First-principles data

Zn/La co-doped SrZrO$_3$ perovskite (1 Zn replacing Zr and 2 La replacing Sr per 8 f.u.), stress-free P1 structure, lowest-energy arrangement identified by r2SCAN+rVV10 (remark: not checked against measurements) -> mean bond length of Zn 2.122 Å, shortest bond of Zn 2.087 Å, effective coordination number of Zn 6, largest displacement of Zn from its ideal site 0.04 Å, largest displacement of O from its ideal site 0.58 Å
wurtzite CaO with 8 Zn for Ca in 16 formula units, one quasi-random cell, stress-free, space group P1 by r2SCAN+rVV10 (remark: not checked against measurements; the wurtzite cell's phonons weren't tested) -> mean bond length of Zn 1.998 Å, effective coordination number of Zn 3.9, mean bond length of Ca 2.233 Å, effective coordination number of Ca 4.2